Au_1 on Nb(110) was studied in RPBE (remark: the same calculation in r2SCAN+rVV10 missed its lab check on metal adatoms), where its adsorption energy from the free atom (negative if bound) equals -3.435 eV.
Within rev-vdW-DF2, a single Ta adatom on 1.5%-biaxially-tensile-strained monolayer WSe2 (remark: the same calculation in r2SCAN+rVV10 missed its lab check on metal adatoms; a closer site of lower spin may have been missed; the adatom is metastable, as it's lower once it enters or rearranges the surface) is found to have an adsorption energy from the free atom (negative if bound) of -1.903 eV.
a lone Au ad-atom directly on RuAl(110), with no layer in between was studied in r2SCAN+rVV10 (remark: this method missed its lab check on metal adatoms; the program warned about an electronic state; the slab's magnetism may be an artefact), where its adsorption energy from the free atom (negative if bound) equals -3.672 eV.
a single Na adatom on TiN(111), with a full layer of O in the places of the next N was studied in rev-vdW-DF2 (remark: the same calculation in r2SCAN+rVV10 missed its lab check on metal adatoms; an idealized termination), where its adsorption energy from the free atom (negative if bound) equals -2.872 eV.
an individual zirconium adatom on the surface of monolayer 1T-SnS2 was studied in PBEsol (remark: the same calculation in r2SCAN+rVV10 missed its lab check on metal adatoms), where its adsorption energy from the free atom (negative if bound) equals -7.253 eV.
H_1 on bare monoclinic ZrO2(-111) was studied in HSE06+D3(BJ)//r2SCAN+rVV10 (remark: not checked against measurements), where its adsorption energy from the free atom (negative if bound) equals -1.066 eV.
Within r2SCAN+rVV10, Sb_1 on Pd(111) (remark: not checked against measurements; the slab's magnetism may be an artefact) is found to have an adsorption energy from the free atom (negative if bound) of -4.687 eV.
a single Pt adatom on Pt(111) at an S coverage of 0.25 ML was studied in PBEsol (remark: the same calculation in r2SCAN+rVV10 missed its lab check on metal adatoms; the added element's arrangement is assumed), where its adsorption energy from the free atom (negative if bound) equals -4.727 eV.
a single Hf adatom on Cu(110) was studied in r2SCAN+rVV10 (remark: this method missed its lab check on metal adatoms; the adatom is metastable, as it's lower once it enters or rearranges the surface; the adatom is partly embedded, or the surface buckles under it), where its adsorption energy from the free atom (negative if bound) equals -5.485 eV.
an isolated Zn atom on Ru(0001) precovered with 1 ML of fcc-site H was studied in rev-vdW-DF2 (remark: the same calculation in r2SCAN+rVV10 missed its lab check on metal adatoms), where its adsorption energy from the free atom (negative if bound) equals -0.316 eV.
a single Ta adatom on Au(111) under 1.5% of biaxial tension was studied in RPBE (remark: the same calculation in r2SCAN+rVV10 missed its lab check on metal adatoms; the adatom is metastable, as it's lower once it enters or rearranges the surface), where its adsorption energy from the free atom (negative if bound) equals -4.029 eV.
Mn/Ag(111) (single adatom, 3% biaxial tensile strain) was studied in RPBE (remark: the same calculation in r2SCAN+rVV10 missed its lab check on metal adatoms), where its adsorption energy from the free atom (negative if bound) equals -1.467 eV.